DFT results

Within rev-vdW-DF2, titanium dibromide (space group R3m) is found to have an E_form of -1.18 eV atom⁻¹. Experiment gives TiBr2 (P-3m1) a formation enthalpy of -402 kJ/mol (298 K).
Na3ReO5 (space group P3_121) was studied in r2SCAN, where its bulk modulus B equals 50 GPa.
TiSi2O6 (space group Pbca) was studied in HSE06, where its calculated direct gap Eg^dir equals 5.22 eV.
Ac3Cu4Si4 (space group I4/mmm) was studied in r2SCAN, where its net spin moment equals 0.00 μB per atom.
CsTh6Al7Ge2Si9 (space group P-6m2) was studied in r2SCAN, where its E_form equals -0.48 eV atom⁻¹.
K4MgS3 (space group C2/m) was studied in r2SCAN+rVV10, where its ρ equals 1.80 g cm⁻³, its signed distance to the hull of all other phases (positive above) equals 125 meV/atom and its E_coh equals 3.17 eV atom⁻¹.
Within r2SCAN, CoNi2Al3Si4 (space group I4/mmm) is found to have a ρ of 4.67 g cm⁻³, a signed distance to the hull of all other phases (positive above) of 85 meV/atom, an E_coh of 4.71 eV atom⁻¹ and a DOS at the Fermi level of 0.21 per eV per atom.
BaCdSiTe4 (space group Ama2) was studied in r2SCAN+rVV10, where its calculated bandgap energy equals 1.27 eV.
LuZn8Co15S32 (space group R-3m) was studied in r2SCAN, where its cell volume per atom equals 16.1 Å³/atom.
Within r2SCAN, TaIr4Sb (space group I4/mmm) is found to have an E_form of -0.44 eV atom⁻¹.
vanadium(V) oxide (space group Imm2) was studied in r2SCAN+U, where its net spin moment equals 0.00 μB per atom.
beta-BaZn2As2(103) was studied in r2SCAN, where its E_vac − E_VBM equals 3.85 eV.
Within r2SCAN, GaS (space group C2/m) is found to have a bulk modulus B of 21 GPa. In experiments on GaS (P63/mmc), the bulk modulus is 37 GPa.
A neutral vacant O site (Va_{O}) in PbHfO4 (space group P2/c) (O-rich) was studied in r2SCAN, where its ΔEf equals 2.54 eV.
disilver trioxide (space group Fdd2) (no spin) was studied in HSE06, where its calculated direct gap Eg^dir equals 2.12 eV and its ρ equals 6.90 g cm⁻³. As measured, Ag2O3 (Fdd2) has a density of 7.084 g/cm³.
SmNb3O9 (space group Pna2_1) (ion: O, by: vacancy, directions: 1) was studied in r2SCAN (on a learned potential's structures, which DFT didn't relax again where its forces were small, with any size correction from that potential's own relaxations), where its diffusion barrier of oxygen vacancies along the easiest route equals 0.45 eV.